First-principles data

Hg2CdSeS2 in Imm2, orthorhombic by HSE → formation energy from the elements -0.43 eV/atom
TiV3W6Hg2 in P-1, triclinic by r²SCAN → formation energy from the elements -0.06 eV/atom
CaLaAlGeO6 in R3, rhombohedral by r²SCAN → formation energy from the elements -3.05 eV/atom
Zr6Os4Tl3 in I4/mmm, tetragonal by r²SCAN → formation energy from the elements -0.37 eV/atom